Simulation summary

Q: What does GGA-PBE give for RbTaF6 [P6322, #182]?
A: The heat of formation is -3.28 eV per atom.

Q: What does r²SCAN give for Ca2Y3Ni3Si7 [Amm2, #38]?
A: The heat of formation is -0.76 eV per atom.

Q: What does r²SCAN give for Ac7CoN2 [P-3m1, #164]?
A: The heat of formation is -0.48 eV per atom.

Task: estimate the HSEsol result for Rb2SbCl6 [P4/mmm].
Answer: heat of formation -1.45 eV per atom

Task: estimate the GGA-PBE result for CsKPb2F6 [P4/mmm, #123].
Answer: heat of formation -2.47 eV per atom

Task: estimate the r²SCAN result for AgAu2Zn [Pmmn, #59].
Answer: heat of formation -0.13 eV per atom

Q: What does r2SCAN+rVV10 give for U2O2Cl5 [Cmmm, #65]?
A: The heat of formation is -2.59 eV per atom.
Measurements on U2O2Cl5 (phase not stated) find a formation enthalpy of -2197.4 kJ/mol (single crystal, 298 K).

Task: estimate the r2SCAN+U result for LiMnFe2O4 [P1, #1].
Answer: heat of formation -1.81 eV per atom